## Al<sub>2</sub>Zn<sub>2</sub>Au<sub>4</sub>Ba<sub>3</sub> (space group No. 164)
DFT-r2SCAN results
CIE L*: 80
CIELAB a*: 1
colour coordinate b*: 3
chroma (C*<sub>ab</sub>): 4

## AuPd<sub>4</sub>Rh (space group No. 12)
DFT-r2SCAN results
Drude plasma energy ħΩ_p: 5.09 eV
root mean square (RMS) electron velocity on the Fermi surface: 4.00 ×10⁵ m/s
product of electrical resistivity ρ and carrier mean free path λ: 9.57 ×10⁻¹⁶ Ω m²
ħω_p,min: 4.64 eV
largest principal value of ω<sub>p</sub>: 5.54 eV
ρ × λ (best axis): 7.96 ×10⁻¹⁶ Ω m²

## Pt<sub>15</sub>Mn<sub>4</sub>Ta (space group No. 123)
DFT-r2SCAN results
ρ × λ (worst axis): 18.5 ×10⁻¹⁶ Ω m²
transport spin polarization P<sub>t</sub>: 6 %

## GaNi<sub>3</sub>Te<sub>2</sub> (space group No. 194)
r2SCAN+rVV10 results
reflectivity (450 nm): 49 %
reflectivity (550 nm): 45 %
reflectivity (633 nm): 43 %
reflectivity (650 nm): 41 %

## SnCaF<sub>6</sub> (space group No. 149)
DFT-r2SCAN results
average QTAIM atomic volume of Ca: 12.1 Å3
average QTAIM atomic volume of Sn: 9.2 Å3
average QTAIM atomic volume of F: 16.5 Å3

## Bi<sub>4</sub>IrBr<sub>2</sub> (space group No. 12)
r2SCAN+rVV10 results
Ir 5d orbital occupancy per atom: 8.0
band center ε_5d − E<sub>F</sub> of occupied Ir states: -3.72 eV
Bi 6s orbital occupancy per atom: 1.9
band center ε_6s − E<sub>F</sub> of occupied Bi states: -11.41 eV
Bi 6p orbital occupancy per atom: 2.8
band center ε_6p − E<sub>F</sub> of occupied Bi states: -3.70 eV

## Al<sub>7</sub>Pd<sub>16</sub>Y<sub>6</sub> (space group No. 225)
DFT-r2SCAN results
enthalpy of formation: -1.0 eV atom⁻¹

## TiPr<sub>3</sub>Sb<sub>5</sub> (space group No. 193)
r2SCAN+rVV10 results
bare intraband plasma frequency ħω_p: 3.30 eV
lowest bare plasma energy over all polarisations: 2.15 eV
energy of the lowest plasmon mode: 14.94 eV
opaque-surface solar absorptance α<sub>sol</sub>: 48 %
luminous transmittance of a 10 nm thick film: 24 %
hyperbolic bandwidth: 0.00 eV

## Mg3CuAg2In3 (space group P-62m)
DFT-r2SCAN results
remark: metallic, and in good metals electrons carry most of the heat
Pugh's ratio B/G: 2.36
speed of longitudinal sound waves: 3.99 km s⁻¹
transverse sound velocity: 2.08 km s⁻¹
average sound velocity: 2.32 km s⁻¹
characteristic Debye temperature Θ: 257 K
κ<sub>L</sub>,min: 0.63 W m-1 K-1

## BiTlBa (space group No. 156)
r2SCAN+rVV10 results
hull distance: 0.0 meV atom⁻¹
cohesive energy per atom: 3.13 eV atom⁻¹
ρ<sub>calc</sub>: 8.14 g/cm^3
ΔE<sub>f</sub> with SOC: -0.770 eV atom⁻¹

## CeKRbF<sub>6</sub> (space group No. 163)
DFT-r2SCAN results
closest Ce–F contact distance: 2.17 Å
closest K–F contact distance: 2.66 Å
closest Rb–F contact distance: 2.83 Å

## gamma-nitrogen
r2SCAN+rVV10 results
electron effective mass for density of states calculations: 1.4 m0
300 K effective density of conduction-band states N<sub>C</sub>: 4.1e+19 cm⁻³
energy separation to the next conduction band: 0.89 eV
m<sub>h</sub>: 6.8 m0
density of states effective mass of holes: 12 m0
N<sub>v</sub> at 300 K: 1e+21 cm⁻³